First-principles data

Compound, Symmetry, Case, Functional, Result, experimental value
InAl2NAs2, Imm2, "-2.25% biaxial strain in the (100) plane, other dimensions held", r2SCAN+SOC, theoretical band gap Eg 0.73 eV, -
YAgGa, P63/mmc, -, hybrid DFT (HSE06), theoretical band gap Eg 0.00 eV, -
2H-MoTe₂, -, under biaxial strain of -3% in the (0001) plane, r2SCAN+rVV10, lattice parameter a 3.440 Å; c 14.44 Å; mass density 7.883 g cm⁻³; average nearest-neighbor distance ⟨dNN⟩ 2.705 Å; min. Te–1NN distance 2.705 Å; longest Te bond length in the first coordination shell 2.705 Å, "unstrained MoTe2 (2H, P63/mmc): a = 3.519, c = 13.964 Å (slightly Te-deficient, MoTe2-x with x 0.01-0.1); unstrained MoTe2 (P63/mmc): density = 7.7 g/cm³"
CaCuSi2, P63/mmc, -, MACE-MPA-0 (machine-learned potential), C44 33.38 GPa; VRH Poisson's ratio 0.360; polycrystalline P-wave velocity 5.282 km/s; polycrystalline transverse sound velocity 2.473 km/s; θD^el 315.1 K, -
In₂Al₄P₃As₃, "P3m1, #156", under biaxial strain of -1% in the (0001) plane, DFT (r2SCAN), average volume per atom 23.1 Å³ per atom, -
YAlCO, "R3̄m, #166", -, hybrid DFT (HSE06), theoretical minimum direct band gap 1.968 eV, -
MgSiO3, R3c, at 1.5 GPa, HSE06+BSE, binding energy of the first direct exciton 0.574 eV; lowest optically allowed excitonic transition energy 7.115 eV; index of refraction at 589 nm (excitons included) 1.813, "MgSiO3 (clinoenstatite, P21/c) at ambient pressure: refractive index = 1.66 (at 589 nm)"
Sc4AlN5, Immm, -, DFT (PBEsol), average volume per atom 10.7 Å³ per atom, -